Simulation summary

At the hybrid DFT (HSE06) level, ordered CrSeCl$_{0.5}$I$_{0.5}$ (space group Pmm2) (+3% (001) biaxial strain, out-of-plane dimension fixed) shows a maximum local spin moment of 3.181 μB.